Computed values

Q: What does B3LYP-D4/C-PCM give for the TS2 structure for aqueous-phase Ge–Si scission of Ge(SiH3)(OH)2-SiH3 (a molecular model of SiGe) by the OH⁻ anion (3 further explicit waters, etchant at 1 mol/L, associative path; at this point: Ge-Si breaks)?
A: The Ge-Si distance (bond to the leaving group) is 3.411 Å and the magnitude of the imaginary frequency is 55 cm-1.

Q: What does ωB97M-V//ωB97X-D3(BJ) give for gaseous SiCl2(NCMe) (name: (acetonitrile)dichlorosilicon)?
A: The Si 3s share of the orbital emptied by vertical ionization is 34 %, the Cl 3p share of the orbital emptied by vertical ionization is 32 %, the Si 3p share of the orbital emptied by vertical ionization is 28 % and the root-mean-square radius of the orbital emptied by vertical ionization is 1.9 Å.